Calculated properties

HCOOH(a) → COOH(a) + H(a) on Ir(111) precovered with 1.9 hexafluoroacetylacetonato ligands/nm² (1.61 nm² cell, hfac: hexafluoroacetylacetonate) was studied in harmonic transition-state theory on rev-vdW-DF2 (remark: this method missed its lab check on clean surfaces' barriers), where its log10 of the forward rate constant in s⁻¹ at 200 °C equals 5.5, its log10 of the forward rate constant in s⁻¹ at 300 °C equals 6.7, its log10 of the forward rate constant in s⁻¹ at 400 °C equals 7.5 and its base-10 logarithm of the per-site reverse rate constant in s⁻¹ at 300 °C and unit coverages equals 2.3.
H transfer from adsorbed CH$_{3}$OH to the surface, leaving adsorbed CH$_{2}$OH, on Rh(211) already bearing 1.7 MeCp ligands per square nanometer (in-plane cell area 1.78 nm²) was studied in harmonic transition-state theory on optB88-vdW//rev-vdW-DF2 (remark: the same calculation in rev-vdW-DF2 missed its lab check on clean surfaces' barriers; the layer has a lower arrangement that the search missed), where its log10 of the forward rate constant in s⁻¹ at 200 °C equals 6.2, its log10 of the forward rate constant in s⁻¹ at 300 °C equals 7.2, its log10 of the forward rate constant in s⁻¹ at 400 °C equals 7.9 and its base-10 logarithm of the per-site reverse rate constant in s⁻¹ at 300 °C and unit coverages equals 4.6.
Within harmonic transition-state theory on optB88-vdW//rev-vdW-DF2, the elementary step Ru(acac)3* + O* → Ru(acac)2* + CH$_{3}$C(O)$_{2}$CHC(CH$_{3}$)O* (acac = acetylacetonate) on Ru(10-11) (acac: acetylacetonate) (remark: the same calculation in rev-vdW-DF2 missed its lab check on barriers; close to its periodic image, so may depend on the cell's size; the saddle is only one stage's, and another may be higher; the barrier may be far too high, as the path may not begin at the reactant's lowest pose; DFT didn't follow the whole path) is found to have a base-10 logarithm of the per-site forward rate constant in s⁻¹ at 200 °C and unit coverages of -6.2, a base-10 logarithm of the per-site forward rate constant in s⁻¹ at 300 °C and unit coverages of -2.7 and a base-10 logarithm of the per-site forward rate constant in s⁻¹ at 400 °C and unit coverages of -0.3.